Computed values

According to PBEsol, Mg6NiPtPd4 (space group I4/mmm) (-1.6% uniaxial strain along [001]) has a theoretical band gap of 0.0 eV.
According to evGW0@PBEsol, SnPb$_2$CaTe$_4$ (space group P4/mmm, #123) has a theoretical band gap of 0.7 eV.
At the HSE06 level, NiAs-type ScTe (space group P63/mmc) (-1% biaxial strain in the (11-20) plane) shows a theoretical band gap of 0.0 eV.
According to HSEsol, ScYSi (space group P4/nmm, #129) has a theoretical band gap of 0.0 eV.